crystal & space group & system & method & remark & isotropic ¹⁷⁷Hf hyperfine coupling a [MHz] & axial ¹⁷⁷Hf hyperfine coupling b (A∥ = a + 2b) [MHz] \\
\hline
monoclinic hafnium oxide & P21/c & O self-interstitial next to a Zr dopant on a Hf site, charge -1, spin 1/2, about C1 symmetry, nucleus: Hf with 8 O at 2.06 to 2.31 Å, 2.1 Å from the atom with the most spin & HSE06 & this charge is never the stable one; the isotropic part lacks core polarization & -26.6 & -0.59 \\